Simulation summary

GdZnSi (space group P-6m2), (11-20) surface, 6.1 Å film by GGA-PBEsol → electron work function 4.03 eV